CdZn2HgSe4 (I-4) | r2SCAN | calculated direct gap E_g,dir: 0.865 eV
Li2YScTe4 (P2/m) | SevenNet-0 (machine-learned potential) (remark: without LO-TO splitting) | highest optical phonon frequency at Γ: 228 1/cm
MoCu8 (I4/mmm) | PBEsol (remark: doubtful: the cells may differ in a second way, such as a distortion that only some of them made, so their differences needn't come from the stated change) | DOS within ~0.2 eV of E_F: 0.494 states/eV per atom
TiPdGe (P-62m) | AM05 | DOS within ~0.2 eV of E_F: 0.548 states/eV per atom
LaAu (Pm-3m) | HSE06 | calculated E_g: 0.0 eV
Rb2CuAuCl2Br4 (I4/mmm), at 1.5 GPa | evGW0@PBEsol (remark: doubtful) | calculated direct gap E_g,dir: 0.863 eV
LuCuP2 (P4/nmm) | AM05 | calculated E_g: 0.0 eV
ZnMg5Se4Te2 (P3m1) | HSE06 | m_e*: 0.21 mₑ
Y2Sc2BiS3 (Cmmm) | PBEsol | DOS within ~0.2 eV of E_F: 0.429 states/eV per atom | Voigt–Reuss–Hill shear modulus: 43.60 GPa | E_Hill: 112.5 GPa | ν_H: 0.290 | aggregate compressional wave velocity V_P: 5.116 km/s | v_t (polycrystal): 2.781 km/s
Zn2Al2N2SO (Pm) | HSE06 (remark: doubtful: it includes the strain energy of another functional's geometry) | enthalpy of formation: -1.2 eV per atom
Al5Ga2P6As (R3m) | r2SCAN+rVV10 | calculated direct gap E_g,dir: 2.180 eV
Ca2Ta2O7 (Fd-3m) | r2SCAN | a: 10.45 Å | mass per unit volume: 6.445 g cm⁻³ | mean nearest-neighbour (NN) spacing: 2.055 Å; vs lab value: a = 10.42 Å (pyrochlore)
In4O3 (I4/mmm) | PBEsol | DOS within ~0.2 eV of E_F: 0.321 states/eV per atom
Ga7P2Bi2Sb3 (R3m) | PET-OMat-S (machine-learned potential) | enthalpy of formation: -0.1 eV per atom
TaTi3C2Ge2 (Pmm2) | MS0 | calculated E_g: 0.0 eV
Mn3Fe3Co2Pt2 (P4mm) | BEEF-vdW (remark: doubtful: it relaxed to a cell whose proportions differ from the given one's by over 8%) | total magnetic moment per atom: 2.2 μ_B/atom